formula & symmetry & case & method & remark & result \\
\hline
O$_{2}$Zr & #137 & Fe at an interstitial site & r2SCAN & - & Bader charge of the Fe atom in charge state -2 0.15 e \\
amorphous In-Ga-Zn oxide (In:Ga:Zn = 5:1:6) & - & O atom (of a hydroxyl; neighbours In at 2.19 Å (which has 5 O), In at 2.19 Å (6 O), In at 2.25 Å (5 O); H at 0.969 Å; 0.97 Å from the defect) at interstitial H (charge +1; as a hydroxyl; nearest metals In at 2.5 Å, In at 2.6 Å, In at 2.7 Å, Ga at 2.7 Å and Zn at 3.0 Å) & r2SCAN with a full core hole & such values missed their lab check; a learned potential made the glass & O K-edge XANES onset shift (same atom, with defect minus without) 2.41 eV; O K-edge XAS spectral centroid relative to that of the same atom in the absence of the defect 0.91 eV \\
a-InGaZnO (In:Ga:Zn = 1:3:6) & - & 21 Ga atoms, defect-free, quenched sample 5 & r2SCAN & such values missed their lab check; a learned potential made the glass & mean absolute ⁷¹Ga quadrupolar coupling constant C_Q over all sites 15.8 MHz; mean absolute ⁷¹Ga C_Q of the 15 GaO4 sites 14.7 MHz; mean absolute ⁷¹Ga C_Q of the 6 GaO5 sites 18.5 MHz \\
the reaction Al(C2H5)3* → Al(C2H5)2* + C2H5* on Al-terminated θ-CuAl2(001) precovered with 2.2 Me-amd per nm² & - & 1.83 nm² cell, Me-amd: N,N'-dimethylacetamidinate & harmonic transition-state theory on optB88-vdW//rev-vdW-DF2 & the same calculation in rev-vdW-DF2 missed its lab check on clean surfaces' barriers; the surface itself rearranges; the layer has a lower arrangement that the search missed; the barrier may be too high, as the path starts above the reactants' lowest state; the saddle has no imaginary mode on a rigid slab; the layer rearranges into a higher form than its reference, and a lower one may exist; may be too fast, as any rise to the separated fragments isn't counted & log10 of the rate constant of the forward reaction in s⁻¹ at 200 °C 3.1; log10 of the rate constant of the forward reaction in s⁻¹ at 300 °C 4.5; log10 of the rate constant of the forward reaction in s⁻¹ at 400 °C 5.4 \\
α-cristobalite SiO$_{2}$(101) surface with 4.9 single silanol groups per nm² & - & band of the torsion of OH bonded to Si (the 3rd highest in wavenumber of 3 such; one mode per cell) at the reacting site after the step O-Mo(NMe2)3* → O-MoH(NMe2)2* + MeN=CH2 (earlier: Mo(NMe2)4 binds at O-H and loses NMe2 as HNMe2), 1.6 nm² cell & PBEsol & not checked against measurements; the product may have lower forms & I$_{IR}$ per cell (E ⊥ surface) 0.1 km/mol \\
cuprite Cu$_{2}$O & - & S at an interstitial site, in the lowest form on its migration path & r2SCAN & a rival form or path lies close; depends on the cell's size; not checked against measurements & defect relaxation volume for q = 0 18.7 Å^3 \\
gaseous LaCl3(thf) & - & name: trichloro(tetrahydrofuran)lanthanum & B2GP-PLYP-D3(BJ)//ωB97X-D3(BJ) & not checked against measurements & adiabatic ionisation potential (AIP) 9.46 eV; adiabatic electron affinity 0.53 eV; vertical detachment energy (VDE) of the anion 1.10 eV \\
AlFI$_{2}$* → AlI$_{2}$* + F* step on Al-terminated D0₂₃-ZrAl$_{3}$(110) & - & - & harmonic transition-state theory on optB88-vdW//rev-vdW-DF2 & the same calculation in rev-vdW-DF2 missed its lab check on barriers & log10 of the rate constant of the forward reaction in s⁻¹ at 200 °C 8.2; log10 of the rate constant of the forward reaction in s⁻¹ at 300 °C 9.0; log10 of the rate constant of the forward reaction in s⁻¹ at 400 °C 9.6; log10 of the reverse rate constant in s⁻¹ at 300 °C, per site at unit coverages 10.6; log10 γ at 300 °C, γ = reaction probability per gas-surface collision 0.0 \\
gas-phase ligand exchange Al(CH3CH(CH3)O)(CH3)2 + SiCl(CH3)3 → Al(CH3)2Cl + Si(CH3)3(OCH(CH3)2) & - & - & ωB97M-V//ωB97X-D3(BJ) & - & Eckart transmission coefficient for the highest-energy transition state at 100 °C 1; Eckart transmission coefficient for the highest-energy transition state at 200 °C 1; Eckart transmission coefficient for the highest-energy transition state at 300 °C 1; Eckart transmission coefficient for the highest-energy transition state at 400 °C 1 \\
vacant O site near the junction of GeO$_{2}$ with the (001) surface of Ge & - & 0.4 Å into the amorphous GeO2 from interface 1, at a site bonded to 2 Ge & HISS & one site in one model; one charge is only metastable; the same calculation in HSE06 missed its lab check & defect level (+1/0) above E$_{V}$ of germanium -0.21 eV; defect level (0/-1) above E$_{V}$ of germanium 1.40 eV; defect level (0/-2) above E$_{V}$ of germanium 1.05 eV \\
a-InGaZnO (In:Ga:Zn = 1:1:4) & - & In atom (bonded to 5 O; 3.85 Å from the defect) at an O vacancy holding one H (charge -1; as H on metal; the missing O was bonded to 1 Ga and 2 Zn; nearest metals Zn at 1.4 Å, Ga at 1.8 Å, Zn at 2.0 Å, Zn at 3.4 Å and In at 3.6 Å) & r2SCAN & such values missed their lab check, which had only other elements; a learned potential made the glass; it may ionize in a larger cell; metals trap two of the electrons, and in HSE06 such forms are almost never as stable as charge +1 & ¹¹⁵In nuclear quadrupole coupling constant (C_Q) -187 MHz; EFG asymmetry parameter η 0.43 \\
La$_{2}$O$_{3}$ (0001) (hexagonal, hydroxylated, 10.0 OH/nm²) & - & reaction O-H* + O-Ti(NMe2)3* → (O)2Ti(NMe2)2* + HNMe2 (later ligand exchange; following O-H* + Ti(NMe2)4 → O-Ti(NMe2)3* + HNMe2; the grafted Ti is bonded to one O and one OH of the surface), 1.20 nm² cell & transition-state theory on RPBE//r2SCAN+rVV10 & r2SCAN+rVV10 missed its lab check on barriers & log10 of k in 1/s for the activated step at a temperature of 100 °C 11.7; log10 of k in 1/s for the activated step at a temperature of 200 °C 11.9; log10 of k in 1/s for the activated step at a temperature of 300 °C 12.1; log10 of k in 1/s for the activated step at a temperature of 400 °C 12.2 \\